{"formula": "Sc2BC2", "sg": "I4/mmm", "case": "neutral missing boron atom, under -0.75% of biaxial strain in the (001) plane, 25-atom cell", "xc": "DFT-PBEsol", "density of states within about 0.4 eV of the Fermi energy [states/eV per atom]": 0.368}